DFT results

Ru(0001) slab with an ordered (2×2) overlayer of O adatoms in threefold hcp positions (¼ monolayer), surface Ru atom (bonded to 9 Ru, and to N of the adsorbate; 1.1 Å below the adsorbate-free surface's top heavy atom) beside intact adsorbed imidazole, surface coverage 0.99 nm⁻² by r²SCAN on r²SCAN+rVV10 geometries → ground-state partial charge on Ru from Bader analysis 0.16 e, QTAIM charge of Ru in the presence of the core hole, including the hole's charge -0.14 e
RuAl(110) (clean surface), surface Ru atom (bonded to 6 Al and 4 Ru, and to Xe of the adsorbate; level with the adsorbate-free surface's top heavy atom) beside reacted XeF2 (split into Xe (on Ru), F (on Al) and F (on Al and Ru)), surface coverage 1.00 nm⁻² by r²SCAN on r²SCAN+rVV10 geometries (remark: other products may be lower) → ground-state partial charge on Ru from Bader analysis -1.77 e, QTAIM charge of Ru in the presence of the core hole, including the hole's charge -1.61 e